Simulation summary

1. diamond cubic silicon (Fd$\bar{3}$m), pair made of a substitutional As atom and a substitutional Zn atom, lowest-energy configuration for each charge state: HSE (remark: the spin is unsure; a charge isn't stable at this strain) ε(+1/0) − E$_{VBM}$ at -2% (001) biaxial strain, lowest-energy orientation -0.131 eV, ε(+1/0) − E$_{VBM}$ at +2% (001) biaxial strain, lowest-energy orientation -0.170 eV, (+1/0) charge transition level above the VBM at -1% strain under uniaxial stress along [110], most favorable defect orientation -0.084 eV, (+1/0) charge transition level above the VBM at +1% strain under uniaxial stress along [110], most favorable defect orientation -0.014 eV